Simulation summary

bare TiN(100), reaction [C3H7O]* + Ru(EtCp)2 → EtCp* + [C3H7O]Ru(EtCp) (Ru(EtCp)2 = bis(ethylcyclopentadienyl)ruthenium) at a full inhibitor layer of isopropanol (bound by iPrOH → C3H7O* + ½ H2; 5.0 per nm²), 1.78 nm² cell; r²SCAN+rVV10 (remark: not checked against measurements; from a constrained structure, not a true saddle); ΔE_TS (vs. separated reactants): 8.30 eV
gaseous GeMe3Cl, name: chlorotrimethylgermane; r²SCAN-D4//ωB97X-D3(BJ) (remark: not checked against measurements; the ion is at best metastable; a dipole-bound anion wouldn't show in this basis); electron affinity (adiabatic, anion in loosely held pieces): -0.36 eV
θ-tantalum(III) nitride (#187), H-for-N substitution; r²SCAN (remark: a doubtful electronic state; not checked against measurements); lowest eigenvalue of the elastic dipole tensor (positive for lattice expansion): -2.0 eV; middle principal value of the elastic dipole tensor P_ij (positive = expands the crystal): 1.2 eV; largest principal value of the elastic dipole tensor (positive for lattice expansion): 9.6 eV
substrate-free ZrO₂ film with a thickness of 2 cation layers, cut parallel to the (111) plane of the polar Pca21 crystal, polarization along c, 1 F⁻ adsorbed on the positive surface and 1 O replaced by F on the negative surface per 46 Å² cell; r²SCAN+rVV10 (remark: not checked against measurements); E_surf (mean of both faces, relative to the crystal and free HF and H2O at 0 K): 0.96 J m-2; ΔE vs. bulk m-phase (P21/c) and free HF and H₂O at 0 K: 724.0 meV per cation; E_rel of the parent crystal (reference: bulk monoclinic P21/c): 34.8 meV per cation; energy change relative to the clean slab per surface charge pair added, with HF uptake and H₂O release (negative if favourable): -2.782 eV; vacuum-level shift on going from the negatively to the positively polarised face: 0.57 eV; ionization energy shift with respect to the bare film (referenced to the bulk band edge, average of both faces): 0.24 eV
aqueous cleavage of the Si-H bond of SiH(SiH3)2-H (a cluster model of silicon) by acid hydrolysis with H3O⁺, microsolvated by 3 additional H2O, c(etchant) = 1 mol/L, direct path without an adduct; r²SCAN-D4/SMD//B3LYP-D4 (remark: this method missed its lab check; the change with temperature is unreliable; probably too high, as the hydronium must stay beside the bond); log10 of the reaction rate per bond in 1/s from the Eyring equation at 80 °C with 1 M etchant: -7.5; log10 of the reaction rate per bond in 1/s from the Eyring equation at 160 °C with 1 M etchant: -5.4
amorphous Ga2O3, O atom (bonded to 4 Ga; 2.70 Å from the defect) at interstitial H (charge -1; as a hydroxyl; nearest metals Ga at 2.3 Å, Ga at 2.5 Å, Ga at 2.6 Å, Ga at 2.9 Å and Ga at 3.2 Å); LAK on r²SCAN geometries (remark: such values missed their lab check; a learned potential made the glass; metals trap two of the electrons, and in HSE06 such forms are almost never as stable as charge +1; includes a lasting rearrangement of the glass); C_Q(¹⁷O): -2.59 MHz
a-InZnO (In:Zn = 2:1), O atom (bonded to 4 In; 3.82 Å from the defect) at an O vacancy (charge +2; the missing O was bonded to 3 In; nearest metals In at 2.2 Å, In at 2.4 Å, In at 2.6 Å, In at 3.2 Å and Zn at 3.3 Å); r²SCAN (remark: not checked against measurements; a learned potential made the glass; without the cell's charged background, about 0.2 eV higher per unit of positive charge; with the core hole its sign may differ); O 1s BE shift (initial state only) vs. mean O BE of the defect-free film: -0.05 eV; O 1s binding energy shift in the initial-state approximation, relative to the same atom without the defect: -0.05 eV
a-InGaO (In:Ga = 2:1), Ga atom (bonded to 5 O; 3.83 Å from the defect) at an O vacancy holding two H (charge +2; as one H on metal and a hydroxyl; the missing O was bonded to 4 In; nearest metals In at 2.1 Å, In at 2.2 Å, In at 2.3 Å, In at 2.6 Å and In at 3.6 Å); HSE06 on r²SCAN geometries (remark: such values missed their lab check; a learned potential made the glass; the sign means little, as η is near 1); C_Q(⁷¹Ga): 6.7 MHz